Simulation summary

Calculations on an F atom (no bond to the surface; accepting 3 H bonds from N) of reacted HF (split into F (with no bond to the surface) and H (on N)) on AlN(10-10), with one NH2 on each top Al and one H on each top N (coverage 1.08 per nm²) with r2SCAN ΔSCF on r2SCAN+rVV10 geometries (remark: its lab check passed, but had no case like this; other products may be lower) yield a core-level F 1s binding energy (from the vacuum level of the adsorbate-free surface, calibrated to one measured line) of 686.82 eV.
With LAK + Boltzmann transport with a constant mean free path, we obtain for tetragonal LaPd2Si2 (space group I4/mmm) (cell and coordinates from the r²SCAN meta-GGA) (remark: not checked against measurements) a transverse orbital magnetoresistance Δρ/ρ (averaged over three axes, with field times mean free path at 100 T nm) of 0.75 %, a transverse orbital magnetoresistance Δρ/ρ (averaged over three axes, with field times mean free path at 1000 T nm) of 19 %, a longitudinal orbital magnetoresistance Δρ/ρ (averaged over three axes, with field times mean free path at 100 T nm) of 0.24 % and a longitudinal orbital magnetoresistance Δρ/ρ (averaged over three axes, with field times mean free path at 1000 T nm) of 9.8 %.
Calculations on the Σ5 (310)[001] symmetric tilt grain boundary in β-Sn with r2SCAN (remark: not checked against measurements) yield a work of cleaving the perfect crystal on the boundary's planes of 1.00 J/m².
Calculations on HfCl4 adsorbed on a full inhibitor layer of benzotriazole (bound by benzotriazole → C6H5N3*; 2.0 per nm²), less one molecule per cell, on clean (110) facet of W (in-plane cell area 1.48 nm², pressure of the gas 10 Pa) with transition-state theory on rev-vdW-DF2//r2SCAN+rVV10 (remark: not checked against measurements; with estimated vibrations) yield a log10 of the equilibrium fractional coverage by the intact molecule, ignoring reactions (250 °C) of 0.0.
With RPBE at r2SCAN's lattice, we obtain for an In–C defect pair (In_Si–C_i) in diamond cubic elemental silicon (charge -1, Cs symmetry, local vibrational mode: the highest of 3) a harmonic wavenumber (64-site cell, one k-point) of 1087 cm-1.
Calculations on MeNH2 adsorbed on hydroxylated monoclinic ZrO2(-111), with 4.5 bridging OH per nm² (non-dissociative adsorption, θ = 0.75 nm⁻²) with RPA+rSE@PBEsol//r2SCAN+rVV10 (remark: not checked against measurements; a bond of the surface opens) yield an adsorption energy (negative if bound) of -1.27 eV.
With HSE06 band edges on the r2SCAN+rVV10 line-up, we obtain for a short-circuited NbN(111)/GaN(0001)/NbN(111) capacitor with a wurtzite film and Nb-terminated electrodes (B1-phase NbN strained in plane to the film's lattice parameters, 8 cation layers in the film, monodomain) (remark: this method missed its lab check; an interface reacted; a band edge is near the Fermi level in r2SCAN+rVV10, so carriers may spill into the film; in GaN, electron barriers came out too high and hole barriers too low) an electron barrier (interface that the polarization points away from) of 1.02 eV, an electron barrier (interface that the polarization points toward) of 0.56 eV, a hole barrier (interface that the polarization points away from) of 2.25 eV and a hole barrier (interface that the polarization points toward) of 2.72 eV.
Calculations on the reaction cyclo[CH2CH2CH2CH2CH2]* → cyclo[CH2CH2CH2CH2CH]* + H* on Mo/N-terminated β-Mo2N(001) with harmonic transition-state theory on rev-vdW-DF2 (remark: this method missed its lab check on barriers) yield a log10 of the forward rate constant in s⁻¹ (200 °C) of 6.7, a log10 of the forward rate constant in s⁻¹ (300 °C) of 7.7, a log10 of the forward rate constant in s⁻¹ (400 °C) of 8.5, a log10 of the backward rate constant in s⁻¹ (300 °C, per site at unit coverages) of 5.5 and a log10 of the reaction probability per collision from the gas (300 °C) of -2.9.